Computed values

| Crystal | Space group | Method | Calculated band gap [eV] |
|---|---|---|---|
| V4AgAlC2 | P-6m2 | HISS | 0.00 |
| TiHfSi | P-62m, #189 | BLYP | 0.00 |
| Li3PSSe3 | Cm, #8 | GW (G₀W₀@HSE06) | 4.09 |
| CoFe2Pt6Zr3 | C2/m, #12 | PBEsol+DMFT | 0.00 |